r2SCAN+rVV10 gives tetrakis(dimethylamido)hafnium adsorbed on a full inhibitor layer of (diethylamino)trimethylsilane (bound by SiMe3(NEt2) → SiC7H18N* + ½ H2; 1.9 per nm²), less one molecule per cell, on clean ruthenium (0001) surface (1.57 nm² cell) (remark: the inhibitors move aside, over an unknown barrier) a shortest distance from the molecule's Hf to the surface's Ru of 2.86 Å, a precursor Hf height above the top non-hydrogen atom of the undisturbed layer of -2.2 Å and a net Bader charge of the adsorbed molecule of 0.02 e.